| Compound | System | Theory | Remark | Result |
|---|---|---|---|---|
| formation of GeH4 and GeF2(OH)2 from HF and GeF(OH)2(GeH3) in aqueous solution | 1 mol dm⁻³ in pure water, undissociated forms, no explicit solvent | ωB97M-V/C-PCM//B3LYP-D4 | checked against only a few measurements | free-energy change ΔG from reactants to products at 25 °C -21.0 kJ/mol |
| reaction CH3C(O)OOH + SiF3(SiH(SiH3)2) → CH3COOH + SiF3(OSiH(SiH3)2) in water | 1 mol dm⁻³ in pure water, undissociated forms, no explicit solvent | PBE0-D3(BJ)/SMD//B3LYP-D4 | checked against only a few measurements | free-energy change ΔG from reactants to products at 25 °C -488.4 kJ/mol |
| the aqueous reaction H2O + Si(OH)3(Si(GeH3)3) → Si(OH)4 + SiH(GeH3)3 | undissociated molecules at 1 mol/L in pure water, no explicit solvent | DLPNO-CCSD(T)/CBS//B3LYP-D4 plus ωB97M-V/SMD solvation | checked against only a few measurements | free-energy change ΔG from reactants to products at 25 °C -112.6 kJ/mol |
| the aqueous reaction H3PO4 + Sn(OH)(CH3)2(OSn(OH)2(CH3)) → Sn(OH)(CH3)2(OP(O)(OH)2) + Sn(OH)3(CH3) | undissociated molecules at 1 mol/L in pure water, no explicit solvent | ωB97M-V/C-PCM//B3LYP-D4 | checked against only a few measurements | free-energy change ΔG from reactants to products at 25 °C -35.9 kJ/mol |
| conversion of Sc(OH)2(OScCl2(H2O))(H2O) into ScCl2(OH)(H2O) and Sc(OH)3(H2O) by reaction with H2O in water | 1 mol dm⁻³ in pure water, undissociated forms, no explicit solvent | DLPNO-CCSD(T)/CBS//B3LYP-D4 plus ωB97M-V/SMD solvation | checked against only a few measurements | free-energy change ΔG from reactants to products at 25 °C 37.1 kJ/mol |
| solution-phase process Si(OH)(CH3)2(OSi(OH)3) + H2O2 → Si(OH)(CH3)2(OOH) + Si(OH)4 (solvent: water) | 1 mol dm⁻³ in pure water, undissociated forms, no explicit solvent | PBE0-D3(BJ)/SMD//B3LYP-D4 | checked against only a few measurements | free-energy change ΔG from reactants to products at 25 °C 20.9 kJ/mol |
| formation of H2O and SiF2(OH)(OOH) from H2O2 and SiF2(OH)2 in aqueous solution | 1 mol dm⁻³ in pure water, undissociated forms, no explicit solvent | ωB97M-V/SMD//B3LYP-D4 | checked against only a few measurements | free-energy change ΔG from reactants to products at 25 °C 35.2 kJ/mol; reaction electronic energy 23.4 kJ/mol |
| aqueous reaction H2O + H16Ge10 (SMILES [GeH2]1[GeH]2[GeH2][GeH]3[GeH2][GeH]1[GeH2][GeH]([GeH2]2)[GeH2]3) → H18Ge10O (SMILES [OH][GeH]1[GeH2][GeH]2[GeH2][GeH]([GeH3])[GeH2][GeH]([GeH2]1)[GeH2]2) | 1 mol dm⁻³ in pure water, undissociated forms, no explicit solvent | r2SCAN-D4/SMD//B3LYP-D4 | checked against only a few measurements | free-energy change ΔG from reactants to products at 25 °C 51.9 kJ/mol |